| compound | system | functional | remark | result |
|---|---|---|---|---|
| C_Si near the SiO₂/4H-SiC polar-face interfaces (model 3) | 5.1 Å into amorphous SiO₂ from interface 1 (Si face, (0001), of 4H-SiC), site bonded to 4 O | HSE | one site in one model; includes a wider rearrangement of the stack; its depth differs with its charge; this method missed its lab check | effective U for charge state -1 0.40 eV |
| N_O defect in a-Ga-Zn-O (Ga/Zn = 5/1) | O site, originally CN = 3 with r(O–Ga) = 1.81, 1.92 Å and r(O–Zn) = 2.02 Å | HSE06 (relaxed in HSE06) | a learned potential made the glass; not checked against measurements, and a related check on crystals missed; one site in one model | U_eff 0.01 eV |
| O interstitial in amorphous InGaZnO₄ (cooling rate 3 K/ps) | at a site where it rests at charge 0 as a peroxide ion, with O bonded to Zn at 2.08 Å, Ga at 2.20 Å, Zn at 2.21 Å, and O bonded to Ga at 1.93 Å, In at 2.20 Å | r²SCAN | a learned potential made the glass; not checked against measurements, and a related check on crystals missed; a single hole may be bound too weakly; one site in one model; includes a lasting rearrangement of the glass | U_eff -0.39 eV |
| interstitial H in the SiO₂/Si(111) interface region | depth of 5.2 Å in amorphous SiO₂ from interface 1, 1 H neighbor(s) in charge state +1, 1 H neighbor(s) in charge state -1 | HSE | one site in one model; its rebonding leaves an atom further out short of a bond; the defect moves or rebonds away from this site; this method missed its lab check | effective U for charge state 0 0.70 eV |
| Sn on Si's site near the interface of SiO2 on Si0.75Ge0.25(001) strained to Si | at a depth of 1.1 Å in amorphous SiO₂ from interface 1, 4-fold coordinated by O | HSE | one site in one model; this method missed its lab check | effective U for charge state -1 -1.23 eV |
| Ga-site vacancy close to the HfO₂/GaN(0001) interface | GaN side of interface 1, the Ga-face (0001) of GaN facing HfO₂, 0.9 Å in, 3 N and 1 O neighbours | HISS | one site in one model; the same calculation in HSE06 missed its lab check | effective U for charge state -2 0.43 eV |
| nitrogen vacancy near the interface of (11̄00)-oriented GaN with Si₃N₄ | in the GaN, 0.5 Å away from interface 2, site bonded to 3 gallium and 1 silicon atoms | HSE | one site in one model; this method missed its lab check | effective U for charge state 0 0.03 eV; effective U for charge state -1 1.77 eV; effective U for charge state -2 -0.15 eV |
| interstitial H near the interface of SiO2 on the polar faces of Al0.25Ga0.75N | 2.4 Å into the amorphous SiO2 from interface 1, the metal face, (0001), of Al0.25Ga0.75N against SiO2, bonded to 1 O at charge +1, bonded to 1 Al + 1 Si at charge -1 | HSE | one site in one model; the H stays a proton, with its electrons on the stack's own atoms; its depth differs with its charge; this method missed its lab check | effective U for charge state 0 -2.06 eV |
| near-interfacial As vacancy in the Al₂O₃/GaAs(001) heterostructure (Ga-terminated substrate) | 4.7 Å deep in GaAs, measured from interface 1 (upper cation-terminated (001) face of GaAs against Al₂O₃), 4 Ga neighbours | HISS | one site in one model; the same calculation in HSE06 missed its lab check | effective U for charge state +1 0.91 eV; effective U for charge state 0 -0.03 eV |
| Hf on Si's site near the interface of monoclinic HfO2(001) on amorphous SiO2 | at a depth of 0.9 Å in amorphous SiO₂ from interface 2, 4-fold coordinated by O | TASK | one site in one model; the same calculation in HSE06 missed its lab check | effective U for charge state -1 0.75 eV |
| Si_Hf defect near the orthorhombic Hf₀.₅Zr₀.₅O₂(100)/amorphous SiO₂ interface | 4.5 Å from interface 1 on the orthorhombic Hf₀.₅Zr₀.₅O₂ side, site coordinated by 7 O | HSE | one site in one model; this method missed its lab check | effective U for charge state -1 -0.34 eV |
| missing O atom near the interface of a HfO₂ film on Ge(001) | 0.2 Å into the amorphous HfO2 from interface 2, the lower (001) face of Ge against HfO2, at a site bonded to 2 Ge + 1 Hf | HISS | one site in one model; includes a wider rearrangement of the stack; the carrier is trapped on other atoms nearby; a lower structure may be missing; the same calculation in HSE06 missed its lab check | effective U for charge state +1 -1.17 eV |
| arsenic vacancy near the interface of (110)-oriented GaAs with HfO₂ | 5.0 Å into the GaAs from interface 1, the upper (110) face of GaAs against HfO₂, site bonded to 4 Ga | HSE | one site in one model; this method missed its lab check | effective U for charge state +2 -0.42 eV; effective U for charge state +1 1.10 eV; effective U for charge state 0 -0.08 eV |
| interstitial-type H defect near the boundary of non-crystalline La₂O₃ on non-crystalline SiO₂ | 4.0 Å from interface 1 in a-La₂O₃, coordinated by 1 La and 1 O in the +1 charge state and by 3 La in the -1 charge state | HISS | one site in one model; includes a wider rearrangement of the stack; the H stays a proton, with its electrons on the stack's own atoms; a charge may be bound only by the small cell; the same calculation in HSE06 missed its lab check | effective U for charge state 0 -1.52 eV |
| interstitial H near SiO₂-covered polar faces of GaN | 1.5 Å into the amorphous SiO2 from interface 1, the Ga face, (0001), of GaN against SiO2, bonded to 1 O at charge +1, bonded to 1 Ga at charge -1 | TASK | one site in one model; the H stays a proton, with its electrons on the stack's own atoms; the same calculation in HSE06 missed its lab check | effective U for charge state 0 -1.01 eV |
| H_i near the Al₂SiO₅/GaN(0001) interface | N-face (0001̄) GaN/amorphous Al₂SiO₅ interface 2, 2.8 Å on the a-Al₂SiO₅ side, bonded to 1 O in charge state +1, to 1 Al in charge state -1 | r²SCAN | one site in one model; its depth differs with its charge; the same calculation in HSE06 missed its lab check | effective U for charge state 0 -3.85 eV |